Relaxed structures from a DFT study of Li on Ga's site at the threading edge (a-type) dislocation in GaN (P63mc)

They can include metastable forms and reference structures, such as a clean host or a free molecule. Learned potentials proposed many of the starting structures, and made any amorphous part.

The defect in the perfect supercell (Ga335LiN336, charge +1, net moment 3 μB), relaxed in r2SCAN:
672
Lattice="17.5099 -19.2996 0 20.6935 19.2996 0 0 0 10.3674" pbc="T T T"
Ga 14.318 -11.942 -0.001
Ga 6.374 1.844 -0.001
Ga 31.829 1.844 0
Ga 17.51 15.611 -0.001
Ga 23.876 15.612 -0.001
N 19.108 -14.696 1.95
N 17.51 -11.946 1.949
N 22.287 -9.189 1.95
N 25.47 -9.19 1.95
N 7.958 -6.433 1.95
N 11.141 -6.433 1.95
N 14.326 -6.433 1.95
N 17.51 -6.433 1.95
N 20.694 -6.433 1.95
N 23.878 -6.433 1.949
N 27.061 -6.433 1.949
N 30.245 -6.434 1.95
N 9.55 -3.676 1.95
N 12.734 -3.676 1.949
N 15.918 -3.676 1.949
N 19.101 -3.676 1.949
N 22.285 -3.676 1.949
N 25.47 -3.676 1.949
N 28.653 -3.676 1.95
N 4.775 -0.92 1.95
N 11.142 -0.919 1.95
N 14.326 -0.919 1.949
N 17.509 -0.92 1.949
N 20.693 -0.92 1.949
N 23.877 -0.92 1.949
N 27.061 -0.919 1.95
N 9.551 1.838 1.95
N 12.734 1.838 1.949
N 15.918 1.837 1.949
N 19.101 1.837 1.949
N 22.285 1.837 1.949
N 25.469 1.837 1.949
N 11.143 4.595 1.949
N 14.326 4.594 1.949
N 17.51 4.594 1.949
N 20.693 4.594 1.949
N 23.877 4.594 1.949
N 27.06 4.595 1.95
N 9.552 7.353 1.95
N 12.735 7.352 1.949
N 15.918 7.351 1.949
N 19.101 7.35 1.949
N 22.285 7.35 1.949
N 25.468 7.351 1.95
N 11.143 10.109 1.949
N 14.326 10.108 1.949
N 17.51 10.107 1.949
N 20.693 10.106 1.95
N 23.877 10.107 1.95
N 27.06 10.108 1.95
N 15.918 12.864 1.95
N 15.911 -14.696 1.95
N 22.287 -14.703 1.95
N 11.141 -11.946 1.951
N 14.322 -11.943 1.951
N 20.698 -11.943 1.951
N 23.879 -11.946 1.95
N 9.55 -9.19 1.95
N 12.733 -9.189 1.95
N 15.917 -9.19 1.95
N 19.102 -9.189 1.95
N 6.366 -3.677 1.95
N 31.837 -3.677 1.95
N 1.594 -0.93 1.95
N 7.958 -0.919 1.95
N 30.245 -0.919 1.95
N 33.428 -0.92 1.95
N 36.608 -0.93 1.951
N 3.192 1.841 1.95
N 6.371 1.84 1.951
N 28.652 1.838 1.95
N 31.832 1.84 1.951
N 35.01 1.841 1.951
N 7.96 4.596 1.95
N 30.243 4.596 1.951
N 33.426 4.597 1.951
N 28.651 7.352 1.95
N 19.102 12.863 1.95
N 22.285 12.863 1.95
N 25.469 12.864 1.95
N 17.509 15.617 1.951
N 20.693 15.619 1.95
N 23.877 15.617 1.951
N 17.509 -17.462 2.111
Ga 14.323 -15.62 2.589
Ga 17.51 -15.589 2.577
Ga 20.696 -15.62 2.588
Ga 12.731 -12.864 2.59
Ga 15.914 -12.857 2.588
Ga 19.105 -12.857 2.588
Ga 22.288 -12.863 2.59
Ga 11.141 -10.108 2.589
Ga 14.324 -10.104 2.59
Ga 17.51 -10.106 2.589
Ga 20.695 -10.104 2.59
Ga 23.879 -10.107 2.589
Ga 27.062 -10.109 2.588
Ga 9.55 -7.352 2.589
Ga 25.469 -7.351 2.588
Ga 28.652 -7.353 2.588
Ga 12.734 -7.35 2.589
Ga 15.918 -7.35 2.589
Ga 19.102 -7.35 2.588
Ga 22.286 -7.35 2.588
Ga 4.778 -4.6 2.59
Ga 7.96 -4.596 2.589
Ga 11.143 -4.594 2.588
Ga 14.326 -4.594 2.588
Ga 17.51 -4.594 2.588
Ga 20.693 -4.594 2.588
Ga 23.877 -4.594 2.588
Ga 27.06 -4.595 2.588
Ga 30.243 -4.596 2.589
Ga 3.189 -1.847 2.588
Ga 6.369 -1.839 2.589
Ga 9.552 -1.838 2.588
Ga 12.735 -1.838 2.588
Ga 15.918 -1.838 2.588
Ga 19.101 -1.838 2.588
Ga 22.285 -1.838 2.588
Ga 25.468 -1.838 2.588
Ga 28.651 -1.839 2.589
Ga 31.834 -1.84 2.589
Ga 35.014 -1.847 2.589
Ga 1.619 0.901 2.578
Ga 4.784 0.918 2.588
Ga 7.963 0.919 2.589
Ga 11.144 0.919 2.588
Ga 14.327 0.919 2.588
Ga 17.51 0.919 2.587
Ga 20.693 0.918 2.587
Ga 23.876 0.918 2.588
Ga 27.059 0.918 2.589
Ga 30.24 0.918 2.59
Ga 33.419 0.918 2.589
Ga 36.583 0.901 2.579
Ga 6.37 3.678 2.59
Ga 9.553 3.677 2.589
Ga 12.735 3.676 2.588
Ga 15.918 3.675 2.587
Ga 19.101 3.675 2.587
Ga 22.285 3.675 2.588
Ga 25.468 3.675 2.588
Ga 28.65 3.676 2.589
Ga 31.833 3.678 2.59
Ga 7.961 6.435 2.589
Ga 11.144 6.433 2.588
Ga 14.326 6.432 2.588
Ga 17.51 6.431 2.588
Ga 20.693 6.431 2.588
Ga 23.876 6.431 2.588
Ga 27.059 6.433 2.589
Ga 30.242 6.434 2.59
Ga 12.734 9.189 2.588
Ga 15.917 9.188 2.588
Ga 19.101 9.187 2.588
Ga 22.285 9.187 2.588
Ga 25.468 9.188 2.589
Ga 28.652 9.19 2.589
Ga 14.325 11.945 2.589
Ga 17.509 11.943 2.589
Ga 20.693 11.943 2.589
Ga 23.877 11.944 2.589
Ga 27.061 11.945 2.589
Ga 15.915 14.7 2.59
Ga 19.101 14.698 2.59
Ga 22.285 14.699 2.59
Ga 20.693 17.455 2.589
N 14.324 -15.622 4.541
N 17.51 -15.619 4.541
N 20.695 -15.622 4.54
N 12.733 -12.865 4.543
N 15.917 -12.863 4.542
N 19.102 -12.863 4.541
N 22.286 -12.865 4.542
N 11.142 -10.109 4.542
N 14.326 -10.108 4.543
N 17.51 -10.109 4.542
N 20.694 -10.108 4.542
N 23.878 -10.109 4.542
N 27.061 -10.109 4.541
N 9.55 -7.352 4.542
N 12.734 -7.352 4.542
N 15.918 -7.352 4.542
N 19.102 -7.352 4.542
N 22.286 -7.352 4.542
N 25.469 -7.352 4.541
N 28.653 -7.352 4.541
N 4.775 -4.597 4.543
N 7.958 -4.595 4.542
N 11.142 -4.595 4.542
N 14.326 -4.595 4.541
N 17.509 -4.595 4.541
N 20.693 -4.595 4.541
N 23.877 -4.595 4.541
N 27.061 -4.595 4.541
N 30.245 -4.595 4.542
N 3.185 -1.841 4.541
N 6.366 -1.838 4.542
N 9.55 -1.838 4.542
N 12.734 -1.838 4.541
N 15.917 -1.838 4.541
N 19.101 -1.839 4.541
N 22.285 -1.839 4.541
N 25.469 -1.838 4.541
N 28.653 -1.838 4.542
N 31.837 -1.839 4.542
N 35.018 -1.841 4.542
N 1.595 0.916 4.542
N 4.777 0.918 4.541
N 7.959 0.919 4.542
N 11.142 0.919 4.541
N 14.326 0.918 4.541
N 17.509 0.918 4.541
N 20.693 0.918 4.541
N 23.877 0.918 4.541
N 27.061 0.918 4.542
N 30.244 0.919 4.543
N 33.426 0.918 4.542
N 36.607 0.916 4.543
N 6.368 3.677 4.542
N 9.551 3.676 4.542
N 12.734 3.675 4.541
N 15.918 3.675 4.541
N 19.101 3.675 4.541
N 22.285 3.675 4.541
N 25.469 3.675 4.541
N 28.652 3.676 4.542
N 31.835 3.676 4.543
N 7.959 6.434 4.542
N 11.143 6.433 4.541
N 14.326 6.432 4.541
N 17.509 6.432 4.541
N 20.693 6.432 4.541
N 23.877 6.432 4.541
N 27.06 6.432 4.542
N 30.244 6.433 4.542
N 12.734 9.19 4.541
N 15.918 9.189 4.541
N 19.101 9.188 4.541
N 22.285 9.188 4.541
N 25.469 9.189 4.542
N 28.652 9.19 4.542
N 14.326 11.946 4.542
N 17.509 11.945 4.542
N 20.693 11.945 4.542
N 23.877 11.945 4.542
N 27.06 11.947 4.542
N 15.917 14.703 4.543
N 19.101 14.701 4.543
N 22.285 14.702 4.543
N 20.693 17.457 4.54
Ga 17.509 -17.461 5.174
Ga 15.912 -14.7 5.179
Ga 19.107 -14.7 5.179
Ga 22.289 -14.702 5.181
Ga 11.14 -11.946 5.181
Ga 14.324 -11.944 5.181
Ga 17.51 -11.945 5.182
Ga 20.696 -11.944 5.181
Ga 23.88 -11.945 5.181
Ga 9.549 -9.19 5.181
Ga 12.733 -9.189 5.181
Ga 15.918 -9.188 5.181
Ga 19.102 -9.188 5.181
Ga 22.287 -9.188 5.18
Ga 25.47 -9.189 5.18
Ga 7.958 -6.434 5.18
Ga 11.142 -6.433 5.18
Ga 14.326 -6.432 5.18
Ga 17.51 -6.432 5.18
Ga 20.694 -6.432 5.18
Ga 23.878 -6.432 5.18
Ga 27.061 -6.433 5.18
Ga 30.244 -6.434 5.18
Ga 6.367 -3.677 5.181
Ga 9.551 -3.676 5.18
Ga 12.734 -3.676 5.18
Ga 15.918 -3.676 5.18
Ga 19.102 -3.676 5.18
Ga 22.285 -3.676 5.18
Ga 25.469 -3.676 5.18
Ga 28.652 -3.677 5.18
Ga 31.835 -3.678 5.181
Ga 1.591 -0.928 5.178
Ga 4.776 -0.92 5.181
Ga 7.96 -0.92 5.181
Ga 11.143 -0.919 5.18
Ga 14.326 -0.919 5.179
Ga 17.51 -0.919 5.179
Ga 20.693 -0.919 5.179
Ga 23.877 -0.92 5.18
Ga 27.06 -0.92 5.18
Ga 30.243 -0.92 5.181
Ga 33.427 -0.921 5.182
Ga 36.611 -0.928 5.179
Ga 3.189 1.842 5.178
Ga 6.37 1.839 5.181
Ga 9.552 1.838 5.18
Ga 12.735 1.838 5.18
Ga 15.918 1.837 5.179
Ga 19.102 1.837 5.179
Ga 22.285 1.837 5.179
Ga 25.468 1.837 5.18
Ga 28.651 1.838 5.181
Ga 31.833 1.839 5.181
Ga 35.014 1.841 5.179
Ga 7.962 4.596 5.18
Ga 11.144 4.595 5.18
Ga 14.327 4.594 5.179
Ga 17.51 4.593 5.179
Ga 20.693 4.593 5.179
Ga 23.876 4.594 5.18
Ga 27.059 4.595 5.18
Ga 30.242 4.596 5.181
Ga 33.424 4.598 5.181
Ga 19.101 7.349 5.179
Ga 22.285 7.35 5.18
Ga 9.553 7.353 5.18
Ga 12.735 7.351 5.18
Ga 15.918 7.35 5.179
Ga 25.468 7.351 5.18
Ga 28.651 7.352 5.181
Ga 11.143 10.109 5.18
Ga 14.326 10.107 5.18
Ga 17.509 10.106 5.18
Ga 20.693 10.105 5.18
Ga 23.876 10.106 5.18
Ga 27.06 10.108 5.18
Ga 15.917 12.863 5.181
Ga 19.101 12.861 5.181
Ga 22.285 12.862 5.181
Ga 25.469 12.863 5.181
Ga 17.509 15.618 5.181
Ga 20.693 15.617 5.181
Ga 23.877 15.619 5.181
N 17.51 -17.461 7.13
N 15.915 -14.704 7.128
N 19.105 -14.703 7.128
N 22.287 -14.703 7.134
N 11.142 -11.947 7.134
N 14.325 -11.947 7.134
N 17.51 -11.948 7.135
N 20.694 -11.947 7.134
N 23.878 -11.947 7.134
N 9.55 -9.19 7.134
N 12.734 -9.19 7.134
N 15.918 -9.19 7.134
N 19.101 -9.19 7.134
N 22.286 -9.19 7.134
N 25.47 -9.19 7.133
N 7.958 -6.433 7.134
N 11.142 -6.433 7.133
N 14.326 -6.433 7.133
N 17.51 -6.433 7.133
N 20.693 -6.433 7.133
N 23.877 -6.433 7.133
N 27.061 -6.433 7.133
N 30.245 -6.433 7.133
N 6.366 -3.676 7.134
N 9.55 -3.676 7.133
N 12.734 -3.676 7.133
N 15.918 -3.676 7.133
N 19.101 -3.676 7.133
N 22.285 -3.677 7.133
N 25.469 -3.676 7.133
N 28.653 -3.676 7.133
N 31.837 -3.676 7.134
N 1.589 -0.923 7.128
N 4.773 -0.919 7.135
N 7.957 -0.919 7.134
N 11.142 -0.919 7.133
N 14.325 -0.92 7.133
N 17.509 -0.92 7.133
N 20.693 -0.92 7.133
N 23.877 -0.92 7.133
N 27.061 -0.919 7.133
N 30.245 -0.919 7.134
N 33.43 -0.919 7.135
N 36.613 -0.923 7.128
N 3.184 1.841 7.128
N 6.366 1.839 7.134
N 9.55 1.838 7.134
N 12.734 1.838 7.133
N 15.918 1.837 7.133
N 19.101 1.837 7.132
N 22.285 1.837 7.133
N 25.469 1.837 7.133
N 28.653 1.838 7.134
N 31.837 1.838 7.135
N 35.019 1.841 7.129
N 7.959 4.596 7.134
N 11.143 4.595 7.133
N 14.326 4.594 7.133
N 17.51 4.594 7.132
N 20.693 4.594 7.133
N 23.877 4.594 7.133
N 27.061 4.595 7.133
N 30.244 4.595 7.134
N 33.427 4.596 7.135
N 9.551 7.353 7.133
N 12.735 7.352 7.133
N 15.918 7.351 7.133
N 19.101 7.351 7.133
N 22.285 7.351 7.133
N 25.468 7.351 7.133
N 28.652 7.352 7.134
N 11.143 10.109 7.133
N 14.326 10.109 7.133
N 17.51 10.107 7.133
N 20.693 10.107 7.133
N 23.877 10.108 7.133
N 27.06 10.109 7.133
N 15.918 12.865 7.134
N 19.101 12.864 7.134
N 22.285 12.864 7.134
N 25.468 12.865 7.134
N 17.51 15.622 7.134
N 20.693 15.619 7.134
N 23.876 15.622 7.134
Ga 14.325 -15.621 7.773
Ga 17.51 -15.62 7.793
Ga 20.695 -15.621 7.772
Ga 12.733 -12.864 7.773
Ga 15.918 -12.865 7.774
Ga 19.102 -12.865 7.774
Ga 22.287 -12.863 7.773
Ga 11.141 -10.108 7.773
Ga 14.326 -10.107 7.772
Ga 17.51 -10.107 7.772
Ga 20.694 -10.107 7.772
Ga 23.878 -10.107 7.772
Ga 27.062 -10.109 7.772
Ga 9.55 -7.352 7.772
Ga 12.734 -7.351 7.772
Ga 15.918 -7.351 7.772
Ga 19.102 -7.35 7.772
Ga 22.286 -7.35 7.772
Ga 25.469 -7.351 7.772
Ga 28.652 -7.352 7.772
Ga 4.776 -4.597 7.772
Ga 7.959 -4.596 7.772
Ga 11.143 -4.595 7.772
Ga 14.326 -4.594 7.772
Ga 17.51 -4.594 7.771
Ga 20.693 -4.594 7.771
Ga 23.877 -4.594 7.771
Ga 27.06 -4.595 7.772
Ga 30.244 -4.596 7.772
Ga 3.183 -1.84 7.773
Ga 6.367 -1.839 7.772
Ga 9.551 -1.838 7.772
Ga 12.735 -1.838 7.771
Ga 15.918 -1.838 7.771
Ga 19.101 -1.838 7.771
Ga 22.285 -1.838 7.771
Ga 25.468 -1.838 7.771
Ga 28.652 -1.839 7.772
Ga 31.835 -1.839 7.772
Ga 35.02 -1.84 7.773
Ga 1.591 0.918 7.783
Ga 4.775 0.919 7.773
Ga 7.96 0.919 7.772
Ga 11.143 0.919 7.771
Ga 14.326 0.919 7.771
Ga 17.51 0.919 7.771
Ga 20.693 0.918 7.771
Ga 23.877 0.918 7.771
Ga 27.06 0.918 7.772
Ga 30.243 0.918 7.772
Ga 33.428 0.919 7.774
Ga 36.612 0.917 7.785
Ga 6.369 3.677 7.773
Ga 9.552 3.676 7.772
Ga 12.735 3.676 7.771
Ga 15.918 3.675 7.771
Ga 19.101 3.675 7.771
Ga 22.285 3.675 7.771
Ga 25.468 3.675 7.772
Ga 28.651 3.676 7.772
Ga 31.834 3.677 7.773
Ga 7.961 6.435 7.772
Ga 11.143 6.433 7.772
Ga 14.326 6.432 7.771
Ga 17.509 6.431 7.771
Ga 20.693 6.431 7.771
Ga 23.876 6.431 7.772
Ga 27.059 6.433 7.772
Ga 30.242 6.434 7.773
Ga 12.734 9.189 7.771
Ga 15.918 9.188 7.772
Ga 19.101 9.187 7.772
Ga 22.285 9.187 7.772
Ga 25.468 9.188 7.772
Ga 28.652 9.19 7.772
Ga 14.325 11.946 7.772
Ga 17.509 11.944 7.772
Ga 20.693 11.943 7.772
Ga 23.877 11.944 7.772
Ga 27.061 11.946 7.772
Ga 15.917 14.702 7.772
Ga 19.101 14.7 7.773
Ga 22.286 14.7 7.773
Ga 20.693 17.456 7.772
N 14.322 -15.619 9.726
N 20.698 -15.618 9.725
N 17.51 -15.529 9.705
N 12.731 -12.864 9.726
N 15.91 -12.853 9.726
N 19.11 -12.853 9.726
N 22.289 -12.863 9.726
N 11.141 -10.108 9.726
N 14.324 -10.106 9.725
N 17.51 -10.108 9.726
N 20.695 -10.105 9.725
N 23.878 -10.108 9.725
N 27.062 -10.109 9.725
N 9.55 -7.352 9.725
N 12.733 -7.351 9.725
N 15.918 -7.352 9.725
N 19.101 -7.352 9.725
N 22.286 -7.351 9.725
N 25.47 -7.351 9.725
N 28.653 -7.352 9.725
N 4.776 -4.598 9.725
N 7.958 -4.595 9.725
N 11.141 -4.595 9.725
N 14.326 -4.595 9.725
N 17.509 -4.595 9.725
N 20.693 -4.595 9.725
N 23.877 -4.595 9.725
N 27.062 -4.595 9.725
N 30.245 -4.595 9.725
N 3.188 -1.852 9.725
N 35.014 -1.852 9.726
N 6.366 -1.838 9.726
N 9.549 -1.838 9.725
N 12.733 -1.838 9.725
N 15.917 -1.839 9.724
N 19.101 -1.839 9.724
N 22.285 -1.839 9.725
N 25.47 -1.838 9.725
N 28.654 -1.838 9.725
N 31.837 -1.838 9.726
N 1.681 0.863 9.698
N 4.785 0.92 9.726
N 7.96 0.919 9.725
N 11.142 0.918 9.725
N 14.325 0.918 9.724
N 17.509 0.918 9.724
N 20.693 0.918 9.724
N 23.877 0.918 9.725
N 27.061 0.918 9.725
N 30.244 0.919 9.726
N 33.419 0.92 9.726
N 36.525 0.864 9.701
N 6.37 3.679 9.726
N 9.551 3.676 9.725
N 12.734 3.675 9.725
N 15.918 3.675 9.724
N 19.101 3.675 9.724
N 22.285 3.675 9.724
N 25.469 3.675 9.725
N 28.652 3.676 9.726
N 31.834 3.678 9.726
N 7.961 6.434 9.725
N 11.143 6.433 9.725
N 14.326 6.432 9.725
N 17.509 6.432 9.724
N 20.693 6.431 9.725
N 23.877 6.432 9.725
N 27.06 6.433 9.725
N 30.242 6.434 9.726
N 12.735 9.19 9.725
N 15.918 9.189 9.725
N 19.101 9.188 9.725
N 22.285 9.188 9.725
N 25.469 9.189 9.725
N 28.652 9.19 9.725
N 14.326 11.946 9.725
N 17.509 11.944 9.725
N 20.693 11.943 9.725
N 23.877 11.945 9.725
N 27.061 11.947 9.725
N 15.917 14.701 9.725
N 19.101 14.698 9.726
N 22.285 14.698 9.726
N 20.693 17.451 9.726
Li 17.509 -17.442 10.269
Ga 15.923 -14.708 10.362
Ga 19.097 -14.707 10.362
Ga 22.29 -14.7 10.365
Ga 11.138 -11.945 10.365
Ga 17.51 -11.947 10.363
Ga 20.702 -11.942 10.366
Ga 23.882 -11.945 10.365
Ga 9.548 -9.189 10.364
Ga 12.731 -9.187 10.365
Ga 15.917 -9.189 10.365
Ga 19.103 -9.189 10.365
Ga 22.289 -9.187 10.365
Ga 25.471 -9.189 10.364
Ga 7.958 -6.434 10.364
Ga 11.141 -6.432 10.364
Ga 14.326 -6.432 10.364
Ga 17.51 -6.432 10.364
Ga 20.694 -6.432 10.364
Ga 23.879 -6.432 10.364
Ga 27.062 -6.433 10.364
Ga 30.244 -6.434 10.364
Ga 6.367 -3.678 10.365
Ga 9.55 -3.676 10.364
Ga 12.734 -3.676 10.364
Ga 15.918 -3.676 10.363
Ga 19.102 -3.676 10.363
Ga 22.285 -3.676 10.363
Ga 25.469 -3.676 10.364
Ga 28.653 -3.677 10.364
Ga 31.836 -3.678 10.365
Ga 1.586 -0.922 10.365
Ga 4.773 -0.919 10.364
Ga 7.959 -0.919 10.365
Ga 11.143 -0.919 10.364
Ga 14.326 -0.919 10.363
Ga 17.51 -0.919 10.363
Ga 20.693 -0.92 10.363
Ga 23.877 -0.92 10.363
Ga 27.06 -0.92 10.364
Ga 30.244 -0.919 10.365
Ga 33.43 -0.919 10.364
Ga 36.616 -0.922 10.365
Ga 3.178 1.845 10.365
Ga 9.554 1.839 10.364
Ga 12.735 1.838 10.363
Ga 15.918 1.837 10.363
Ga 19.102 1.837 10.363
Ga 22.285 1.837 10.363
Ga 25.468 1.837 10.364
Ga 28.649 1.839 10.365
Ga 35.026 1.844 10.366
Ga 7.963 4.598 10.365
Ga 11.145 4.595 10.364
Ga 14.327 4.594 10.363
Ga 17.51 4.593 10.363
Ga 20.693 4.593 10.363
Ga 23.876 4.593 10.363
Ga 27.058 4.595 10.364
Ga 30.24 4.598 10.365
Ga 33.424 4.599 10.365
Ga 15.918 7.35 10.363
Ga 19.101 7.349 10.363
Ga 22.285 7.349 10.363
Ga 9.554 7.353 10.364
Ga 12.736 7.351 10.363
Ga 25.467 7.35 10.364
Ga 28.65 7.353 10.364
Ga 11.144 10.109 10.364
Ga 14.326 10.107 10.364
Ga 17.509 10.105 10.364
Ga 20.693 10.104 10.364
Ga 23.876 10.105 10.364
Ga 27.059 10.108 10.364
Ga 15.918 12.861 10.365
Ga 19.102 12.859 10.365
Ga 22.285 12.859 10.365
Ga 25.468 12.861 10.365
Ga 20.693 15.614 10.365
